Ga5B3N7P in P3m1 by r2SCAN+rVV10 => energy of formation -0.4 eV per atom
Sn2Ta2S5Se3 in P3m1, at 3 GPa by LDA => density of states within about 0.4 eV of the Fermi level 0.322 states/eV per atom
Cd2TeSO8 in P-4m2, No. 115, under an applied pressure of 0.5 GPa by PBEsol (remark: doubtful: the cell may not be fully relaxed) => volume 27 Å³ per atom
Pd3Al5 in Pmmm, No. 47 by MS-PBEl => energy of formation -0.7 eV per atom
BaCaPb in Pnma, No. 62, under an applied pressure of 4 GPa by PBEsol (remark: doubtful: the gap is so narrow that the bands may be crossed or inverted) => calculated smallest direct gap 0.154 eV
C16H30Si2 in P-1, at 2 GPa by PET-OMAD-S+D3(BJ) (machine-learned potential) (remark: without LO-TO splitting) => top optical phonon 3083 cm⁻¹
Hf3PtSe8 in P-3m1, No. 164, (0001) in-plane biaxial strain of -4.5%, no out-of-plane cell relaxation by rev-vdW-DF2 => density of states within about 0.4 eV of the Fermi level 0.199 states/eV per atom, energy relative to the unstrained cell 50.57 meV/atom, mean in-plane stress, positive in tension -7.680 GPa
LiTiPb2O6 in I4/m by SevenNet-0 (machine-learned potential) => volume 12 Å³ per atom
Ti3Mo5 in P4/mmm, No. 123, (110) in-plane biaxial strain of +2.4%, no out-of-plane cell relaxation by PBEsol => density of states within about 0.2 eV of the Fermi level 1.112 states/eV per atom, energy relative to the unstrained cell 23.09 meV/atom, mean in-plane stress, positive in tension 9.339 GPa
Ni2SSe in P-4m2 by r2SCAN => lattice constant a 3.385 Å, lattice constant c 5.933 Å, density 5.580 g/cm³, mean distance to the nearest neighbour 2.226 Å
Mg4Pb3S6Se in R3m, No. 160 by HSE06 => calculated smallest direct gap 1.861 eV
Al3BN2Sb2 in Pm by HSE06+D3(BJ) => density of states within about 0.2 eV of the Fermi level 0.215 states/eV per atom
B2 CoAl by M06-SX => density of states within about 0.2 eV of the Fermi level 0.134 states/eV per atom
BaSrCa2As2O in I4mm, No. 107 by SCAN (remark: doubtful: it includes the strain energy of another functional's geometry) => energy of formation -2.0 eV per atom
Na3Ag3As2 in R-3m, No. 166, +3.6% strain along the [1-100] axis, no transverse cell relaxation by PET-OMAD-S (machine-learned potential) => energy relative to the unstrained cell 4.910 meV/atom, uniaxial stress, positive in tension 1.807 GPa
Mg2ZrTiPt4Bi4 in I-4, No. 82 by PBEsol => energy of formation -0.6 eV per atom